Computed values

A zinc dopant on a mercury site in AgCuHgSiSe4 in I-4, no. 82 (site fraction 1/4) was studied in DFT-HSE06, where its calculated widest gap in the density of states around EF equals 1.048 eV and its calculated gap between the highest occupied and lowest unoccupied levels equals 1.048 eV. Within PET-MAD-S 1.6+D3(BJ) (machine-learned potential), Cd2ZnWO6 in P2_1/c, no. 14 is found to have a mean atomic volume of 11.3 Å³ per atom. A neutral gallium interstitial in La2Cu4Zn3Ga in P-4m2, no. 115 (30-atom cell, chemical potentials of the pure elements) was studied in DFT (LDA) (remark: doubtful: it includes the strain energy of another functional's geometry), where its formation energy E_f equals 0.01 eV. Within DFT-r2SCAN, HP-LaPdSn (10-10) (6.6-Å-thick slab) is found to have a work function of 2.68 eV.